ferroelectric LiNbO₃, interstitial As atom by r²SCAN (remark: the guest may have taken a host atom's site) => shortest As–O bond length, q = +5 1.82 angstrom, shortest As–O bond length, q = +3 1.93 angstrom
corundum-type Ga₂O₃, As on the Ga site by DD-RSH-CAM => shortest As–O bond length, q = +2 1.79 angstrom, Δr(As) from the lattice site, q = +2 0.14 angstrom, shortest As–O bond length, q = 0 2.04 angstrom, Δr(As) from the lattice site, q = 0 0.04 angstrom
MgAl₂O₄ spinel (Fd-3m), As on the Mg site by r²SCAN => shortest As–O bond length, q = +3 1.71 angstrom, Δr(As) from the lattice site, q = +3 0.01 angstrom, shortest As–O bond length, q = -1 2.02 angstrom, Δr(As) from the lattice site, q = -1 0.57 angstrom
WO₃ (P2₁/c), As on the W site by HSE06 (remark: this charge state isn't settled) => shortest As–O bond length, q = -2 1.70 angstrom, Δr(As) from the lattice site, q = -2 0.07 angstrom
ZnInGaO4 (R3m), As on O's site, on the 3a site with 1 Ga + 3 Zn neighbours at a mean 1.98 Å by DD-RSH-CAM (remark: this charge state isn't settled) => shortest As–O bond length, q = +5 1.78 angstrom, Δr(As) from the lattice site, q = +5 1.83 angstrom, shortest As–Ga bond length, q = 0 2.33 angstrom, Δr(As) from the lattice site, q = 0 0.22 angstrom, shortest As–Zn bond length, q = -1 2.28 angstrom, Δr(As) from the lattice site, q = -1 0.25 angstrom
cubic Sc2O3 (Ia-3), As on O's site by HSE06 => shortest As–O bond length, q = +1 1.89 angstrom, Δr(As) from the lattice site, q = +1 0.86 angstrom, shortest As–Sc bond length, q = -1 2.37 angstrom, Δr(As) from the lattice site, q = -1 0.53 angstrom
periclase (MgO), As on the Mg site by r²SCAN => shortest As–O bond length, q = +3 1.86 angstrom, Δr(As) from the lattice site, q = +3 0.01 angstrom, shortest As–O bond length, q = -1 2.08 angstrom, Δr(As) from the lattice site, q = -1 0.62 angstrom, shortest As–O bond length, q = -2 2.05 angstrom, Δr(As) from the lattice site, q = -2 0.73 angstrom
wurtzite BeO (P6₃mc), As on the O site by DD-RSH-CAM => shortest As–O bond length, q = +5 1.74 angstrom, Δr(As) from the lattice site, q = +5 1.27 angstrom, shortest As–Be bond length, q = +2 2.20 angstrom, Δr(As) from the lattice site, q = +2 0.17 angstrom, shortest As–Be bond length, q = +1 2.03 angstrom, Δr(As) from the lattice site, q = +1 0.07 angstrom
monoclinic HfO₂, As on the Hf site by HSE06 => shortest As–O bond length, q = +1 1.80 angstrom, Δr(As) from the lattice site, q = +1 0.25 angstrom, shortest As–O bond length, q = -1 1.82 angstrom, Δr(As) from the lattice site, q = -1 0.38 angstrom
hafnon (HfSiO₄), As on the O site by r²SCAN => shortest As–O bond length, q = +1 1.95 angstrom, Δr(As) from the lattice site, q = +1 0.79 angstrom, shortest As–Si bond length, q = 0 2.10 angstrom, Δr(As) from the lattice site, q = 0 0.32 angstrom, shortest As–Si bond length, q = -1 2.08 angstrom, Δr(As) from the lattice site, q = -1 0.66 angstrom
α-Al₂O₃, interstitial As atom by r²SCAN (remark: the guest may have taken a host atom's site) => shortest As–O bond length, q = +5 1.76 angstrom, shortest As–Al bond length, q = -3 2.14 angstrom
hexagonal GeO₂, As on the O site by HSE06 => shortest As–O bond length, q = +5 1.88 angstrom, Δr(As) from the lattice site, q = +5 1.80 angstrom, shortest As–O bond length, q = +4 1.88 angstrom, Δr(As) from the lattice site, q = +4 1.86 angstrom, shortest As–O bond length, q = +3 1.71 angstrom, Δr(As) from the lattice site, q = +3 1.72 angstrom